Simulation summary

DFT-PBEsol predicts that natroxalate (CNaO2) (-0.5% uniaxial deformation along [010]) has an electron effective mass of 3.15 electron masses.
DFT-PBE gives tetragonal Sr<sub>4</sub>Hf<sub>3</sub>O<sub>10</sub> [I4/mmm, #139] an electron effective mass of 0.51 electron masses.